DFT results

[DD-RSH-CAM] indium aluminum phosphide (InAl3P4) (#215), Cu on the Al site, alloy with ordered site occupancies: nearest-neighbour Cu–P distance, charge state 0 = 2.34 angstrom, off-center displacement of Cu (charge state 0) = 0.09 angstrom, nearest-neighbour Cu–P distance, charge state -1 = 2.40 angstrom, off-center displacement of Cu (charge state -1) = 0.01 angstrom, nearest-neighbour Cu–P distance, charge state -2 = 2.37 angstrom, off-center displacement of Cu (charge state -2) = 0.01 angstrom